Computed values

Co4Mg3Si4 [I-43m] by DFT-r2SCAN -> unscreened plasma energy of free electrons 3.33 eV, lowest plasmon 17.56 eV, sunlight absorbed by an opaque piece 52 %, daylight through a 10 nm film 30 %, mean interband ε2 from 800 to 2500 nm 25
Pt3TaCa2Ge4 [P-4m2] by DFT-r2SCAN -> formation energy -0.7 eV/atom
LiTlHfCl6 [P-31c] by r²SCAN+rVV10 -> field gradient Vzz (Hf) -1.45 ×10²¹ V/m², field gradient's asymmetry (Hf) 0.00, quadrupole coupling size (Hf) 118 MHz, highest NQR line (Hf) 25.4 MHz, field gradient Vzz (Cl) 6.27 ×10²¹ V/m², field gradient's asymmetry (Cl) 0.33
Sn3Ti10Sb3 [P-62m] by DFT-r2SCAN -> net spin moment (with spin-orbit coupling) 2.37 μB per formula unit
La2ScAg3 [P4/mmm] by DFT-r2SCAN -> nearest neighbours (Sc–Ag) 2.96 Å, nearest neighbours (La–Ag) 3.28 Å
Zn5Cu5Y2 [Pmmm] by DFT-r2SCAN -> states at the Fermi level 0.49 per eV per atom
Co2F5 [P-1] by r²SCAN+U -> energy above hull 28 meV/atom, density 4.38 g/cm³
TlNbK6As4 [Pnma] by r²SCAN+rVV10 -> nearest neighbours (Nb–As) 2.46 Å, nearest neighbours (Tl–As) 2.87 Å, nearest neighbours (K–As) 3.17 Å, nearest neighbours (K–K) 3.34 Å
Sc5In2Si2 [Cmce] by DFT-r2SCAN -> permittivity at 633 nm (ε1) -0.06, permittivity at 633 nm (ε2) 17
CaNbN2 [R-3m] by DFT-r2SCAN -> electrons per atom (filled shells, Nb 4d) 3.2, band centre from the Fermi level (filled shells, Nb 4d) -4.42 eV, electrons per atom (filled shells, N 2p) 4.3, band centre from the Fermi level (filled shells, N 2p) -4.35 eV
FeN2F2 [C2/m] by r²SCAN+rVV10 -> elastic constant (C46) 1.8 GPa
Nb2ScMgN4 [P2/m] by DFT-r2SCAN (remark: metallic, and in good metals electrons carry most of the heat) -> bulk over shear modulus 1.61, longitudinal sound speed 8.69 km/s, transverse sound speed 5.07 km/s, mean sound speed 5.62 km/s, Debye temperature 761 K, minimum lattice thermal conductivity 2.2 W/(m K)
IrSr2Si3 [Fmmm] by DFT-r2SCAN -> interband ε2 (0.5 eV) 50, interband ε2 (0.75 eV) 44, interband ε2 (1 eV) 23, interband ε2 (1.25 eV) 15, interband ε2 (1.5 eV) 15, interband ε2 (2 eV) 7.7
C17H16N2S3 [P-1] by r²SCAN+rVV10 -> nearest neighbours (C–H) 1.08 Å, nearest neighbours (C–N) 1.36 Å, nearest neighbours (C–C) 1.37 Å, nearest neighbours (C–S) 1.67 Å
ZnAgYLa [P4mm] by DFT-r2SCAN -> bulk modulus 60 GPa
In6Ga2Bi [C2/m] by DFT-r2SCAN -> volume 26 Å³/atom
LaIrSi [P21/c] by DFT-r2SCAN -> states at Fermi level with spin-orbit coupling 0.33 per eV per atom, cohesive energy with spin-orbit coupling 6.00 eV/atom
Dy4B6O15 [C2/c] by r²SCAN shifted to the HSE06 gap (remark: 4f levels left out) -> onset of direct absorption at 1 per μm 7.54 eV, calculated onset above band gap 0.33 eV, onset of direct absorption at 10 per μm 8.09 eV, direct absorption at 589 nm 0.00 per μm, efficiency of an ideal solar cell 0.5 μm thick by direct absorption 0.0 %
Co4Pd2Pt [Cmmm] by DFT-r2SCAN -> formation energy 0.0 eV/atom
SnPtS [Pca21] by r²SCAN+SOC -> valence spin splitting 62 meV, conduction spin splitting 63 meV
LaPuNI2Br [C2/m] by r²SCAN+rVV10 -> net magnetic moment 0.0 μB/atom
Ag3Pd2La [P6/mmm] by DFT-r2SCAN -> elastic constant (C11) 158 GPa, elastic constant (C12) 86.9 GPa, elastic constant (C13) 70.0 GPa, elastic constant (C33) 177 GPa, elastic constant (C44) 34.6 GPa
Sc2Pt2Zn [P4/mbm] by DFT-r2SCAN -> states at the Fermi level per eV per atom of its element (Sc 3d) 0.96, states at the Fermi level per eV per atom of its element (Pt 5d) 0.16, states at the Fermi level per eV per atom of its element (Zn 3d) 0.007
Pb5CdTe6 [C2/m] by r²SCAN+rVV10 -> band centre from the valence band top (filled shells, Te 5s) -10.74 eV, electrons per atom (filled shells, Te 5p) 4.5, band centre from the valence band top (filled shells, Te 5p) -2.12 eV
Al5TaTi6 [Cmmm] by DFT-r2SCAN -> formation energy -0.3 eV/atom
AlGaIr2Mn2Ti2 [C222] by DFT-r2SCAN -> bulk modulus 168 GPa
TlSiF5 [Imm2] by DFT-r2SCAN -> electron mass (along a) 0.70 m_e, electron mass (along b) 0.74 m_e, electron mass (along c) 0.85 m_e
PtRh6Ni2La3 [R-3m] by DFT-r2SCAN -> states at the Fermi level 0.59 per eV per atom
CaB3F12 [P63/m] by DFT-r2SCAN -> mean Bader charge (Ca) 1.77 e, mean Bader charge (B) 2.52 e, mean Bader charge (F) -0.78 e
In3Au3Ca [Pmmn] by DFT-r2SCAN -> volume 23 Å³/atom
AmU2O6 [P2] by DFT-HSE06 -> calculated least direct gap 1.27 eV
C20H13I [R-3] by r²SCAN+rVV10 -> nearest neighbours (C–H) 1.08 Å, nearest neighbours (C–C) 1.38 Å, nearest neighbours (C–I) 2.16 Å